DFT results

With HISS, we obtain for O-site vacancy in amorphous quaternary In–Ga–Zn–O, In:Ga:Zn = 1:1:2 (162-atom sample no. 2) (remark: a learned potential made the glass; not checked against measurements) a transition level below conduction band (+2/0, between each charge's most stable site) of 0.21 eV.

Calculations on N on O's site in amorphous InGaZnO4 (cooled at 270 K/ps) (at an O site originally bonded to Ga at 1.87 Å, Ga at 1.92 Å, In at 2.18 Å, Zn at 2.22 Å) with DFT-r2SCAN (remark: a learned potential made the glass; not checked against measurements, and a related check on crystals missed; a single hole may be bound too weakly; one site in one model; may include the glass's own relaxation) yield a transition level below conduction band (+1/0) of 0.86 eV, a transition level below conduction band (0/-1) of 0.61 eV, a transition level above valence band (+1/0) of 0.30 eV and a transition level above valence band (0/-1) of 0.55 eV.

With HISS, we obtain for vacant O site in amorphous In–Ga oxide (In:Ga = 1:1) (180-atom sample no. 7) (remark: a learned potential made the glass; not checked against measurements; corrected for the glass's own relaxation) a transition level below conduction band (+2/0, between each charge's most stable site) of 0.07 eV.

With HISS, we obtain for one F atom replacing one O atom in amorphous Ga-Zn oxide (Ga:Zn atomic ratio 1:2) (at an O site originally bonded to Zn at 1.95 Å, Zn at 1.97 Å, Zn at 2.00 Å, Zn at 2.02 Å) (remark: a learned potential made the glass; not checked against measurements; one site in one model; includes a lasting rearrangement of the glass) a transition level below conduction band (+1/-1) of -0.51 eV.

With HSE06 (relaxed in HSE06), we obtain for substitutional F at the O site in amorphous In₂O₃ (at an O site originally bonded to In at 2.04 Å, In at 2.05 Å, In at 2.10 Å) (remark: a learned potential made the glass; not checked against measurements; one site in one model; may include the glass's own relaxation; the ion has left its site, so it's more like an interstitial near a neutral vacancy) a transition level below conduction band (+1/-1) of -0.54 eV.

With HSE06 (relaxed in HSE06), we obtain for substitutional N at the O site in a-InGaZnO with In:Ga:Zn = 2:3:1 (at an O site originally bonded to Ga at 1.94 Å, Ga at 2.06 Å, In at 2.23 Å, In at 2.37 Å) (remark: a learned potential made the glass; not checked against measurements, and a related check on crystals missed; the RPA puts such levels lower in energy; one site in one model) a transition level below conduction band (+1/-1) of 0.82 eV.

Calculations on O interstitial in amorphous In-Ga-O (In:Ga = 1:5) (at a site where it rests at charge 0 as a peroxide ion, with O bonded to Ga at 1.88 Å, Ga at 1.96 Å, and O bonded to Ga at 1.87 Å) with HSE06 (relaxed in HSE06) (remark: a learned potential made the glass; not checked against measurements, and a related check on crystals missed; one site in one model) yield a transition level below conduction band (0/-1) of 0.81 eV, a transition level below conduction band (-1/-2) of 1.60 eV, a transition level above valence band (0/-2) of 1.64 eV, a transition level above valence band (0/-1) of 2.03 eV and a transition level above valence band (-1/-2) of 1.24 eV.

Calculations on interstitial O in amorphous Ga2O3 (at a site where it rests at charge 0 as a peroxide ion, with O bonded to Ga at 1.93 Å, Ga at 1.95 Å, and O bonded to Ga at 1.93 Å) with HSE06 (relaxed in HSE06) (remark: a learned potential made the glass; not checked against measurements, and a related check on crystals missed; the RPA puts such levels lower in energy; one site in one model) yield a transition level below conduction band (0/-2) of 1.26 eV.

Calculations on interstitial hydrogen in amorphous indium gallium zinc oxide (In:Ga:Zn = 1:3:6) (154-atom sample no. 4) with HISS (remark: a learned potential made the glass; not checked against measurements) yield a transition level below conduction band (+1/-1, between each charge's most stable site, counting only the hydride at -1) of 0.21 eV and a transition level below conduction band (+1/-1, between each charge's most stable site) of 0.47 eV.

With HISS, we obtain for N on O's site in amorphous In-Ga oxide (In:Ga = 1:2) (at an O site originally bonded to Ga at 1.88 Å, Ga at 1.94 Å, Ga at 2.03 Å, Ga at 2.07 Å) (remark: a learned potential made the glass; not checked against measurements, and a related check on crystals missed; one site in one model) a transition level below conduction band (+1/-1) of 1.45 eV and a transition level above valence band (+1/-1) of 2.56 eV.

Calculations on the molecular O₂ interstitial defect in amorphous InZnO (In/Zn = 5/1) (at a site beside a void where it rests at charge 0 as a triplet O2 molecule, with O bonded to no metal, and O bonded to In at 2.46 Å) with DFT-r2SCAN (remark: a learned potential made the glass; not checked against measurements, and a related check on crystals missed; one site in one model) yield a transition level below conduction band (0/-1) of 0.29 eV.

With DD-PBE0, we obtain for self-trapped holes (a peroxide at charge +2) in amorphous In-Ga oxide (In:Ga = 3:1) (on atoms within a few Å of an O site at the top of the valence band, originally bonded to In at 2.05 Å, In at 2.14 Å, In at 2.19 Å) (remark: a learned potential made the glass; not checked against measurements, and a related check on crystals missed; one site in one model) a transition level below conduction band (+2/0) of 1.38 eV and a transition level above valence band (+2/0) of 1.53 eV.

With HSE06 (relaxed in HSE06), we obtain for an interstitial O₂ molecule in a-InGaZnO of composition In:Ga:Zn = 2:1:3 (at a site beside a void where it rests at charge 0 as a triplet O2 molecule, with O bonded to Zn at 2.29 Å, and O bonded to In at 2.55 Å) (remark: a learned potential made the glass; not checked against measurements, and a related check on crystals missed; one site in one model; includes a lasting rearrangement of the glass) a transition level below conduction band (0/-2) of 1.12 eV and a transition level below conduction band (-1/-2) of 1.10 eV.

With HISS, we obtain for O interstitial in amorphous In-Ga-O (In:Ga = 2:1) (at a site where it rests at charge 0 as a peroxide ion, with O bonded to Ga at 2.03 Å, In at 2.17 Å, In at 2.58 Å, and O bonded to Ga at 2.13 Å, In at 2.23 Å) (remark: a learned potential made the glass; not checked against measurements, and a related check on crystals missed; a single hole may be bound too weakly; one site in one model) a transition level below conduction band (0/-1) of -0.06 eV, a transition level below conduction band (-1/-2) of 1.67 eV, a transition level above valence band (0/-1) of 3.45 eV and a transition level above valence band (-1/-2) of 1.72 eV.

Calculations on the self-trapped-hole peroxide state (q = +2) in a-In-Ga-Zn-O with In:Ga:Zn = 1:1:4 (on atoms within a few Å of an O site at the top of the valence band, originally bonded to Zn at 1.87 Å, Zn at 1.94 Å, Zn at 1.96 Å) with HSE06 (relaxed in HSE06) (remark: a learned potential made the glass; not checked against measurements, and a related check on crystals missed; one site in one model) yield a transition level below conduction band (+2/0) of 1.36 eV and a transition level above valence band (+2/0) of 1.07 eV.

Calculations on O interstitial in amorphous Ga-Zn-O (Ga:Zn = 2:1) (at a site where it rests at charge 0 as a peroxide ion, with O bonded to Ga at 1.89 Å, Zn at 2.22 Å, and O bonded to Ga at 1.86 Å, Zn at 2.05 Å) with DD-PBE0 (remark: a learned potential made the glass; not checked against measurements, and a related check on crystals missed; one site in one model) yield a transition level below conduction band (0/-2) of 2.21 eV and a transition level above valence band (0/-2) of 2.45 eV.